DFT results

Nb12CrGa5C6 (P-62m) by r²SCAN → largest atomic moment 3.61 μB, lead of parallel spins over the best other order -12 meV per magnetic atom
VOSe (Pnma, no. 62) by r2SCAN+rVV10 → largest atomic moment 1.29 μB, magnetisation 0.40 T, size of the spin polarisation at Fermi level 64 %, lead of parallel spins over the best other order 10 meV per magnetic atom
Cr5HfNb6Se18 (P-31m, no. 162) by r²SCAN → largest atomic moment 3.36 μB, magnetisation 0.31 T, size of the spin polarisation at Fermi level 76 %, lead of parallel spins over the best other order 12 meV per magnetic atom
NiFe2SiO6 (P-1, no. 2) by r2SCAN+U → largest atomic moment 3.88 μB, magnetisation 0.22 T, lead of parallel spins over the best other order -149 meV per magnetic atom
Ca7La2SmLuO9 (Cmmm, no. 65) by r2SCAN0 (remark: 4f moments left out) → largest atomic moment 0.21 μB, magnetisation 0.07 T
CuCrF8 (Cmcm, no. 63) by r2SCAN+U+rVV10 (remark: the magnetic order is undecided) → largest atomic moment 1.18 μB, magnetisation 0.00 T, lead of parallel spins over the best other order -31 meV per magnetic atom
YVCo3 (R-3m, no. 166) by r²SCAN (remark: the magnetic order is undecided) → largest atomic moment 1.86 μB, magnetisation 0.33 T, size of the spin polarisation at Fermi level 23 %, lead of parallel spins over the best other order -5 meV per magnetic atom
Mg2Ta7V2Be32C26 (P4/mmm, no. 123) by r²SCAN → largest atomic moment 0.90 μB, magnetisation 0.00 T, size of the spin polarisation at Fermi level 0.00 %, lead of parallel spins over the best other order -34 meV per magnetic atom